| crystal | space group | system | method | remark | result |
|---|---|---|---|---|---|
| tetragonal HfTaN | P4/nmm, No. 129 | point defect Be_i | r2SCAN meta-GGA | with one N atom pushed out of its site | volume that one added Be atom takes up 15.6 Å³ |
| Ni2GeSi | P21/m | interstitial Be | r2SCAN meta-GGA | - | volume that one added Be atom takes up 8.8 Å³; change of the cell's net moment with one Be atom added 0.00 μB |
| triclinic Ni7PtSi8 | P-1, No. 2 | point defect Be_i | r2SCAN meta-GGA | - | volume that one added Be atom takes up 7.8 Å³; change of the cell's net moment with one Be atom added 0.00 μB |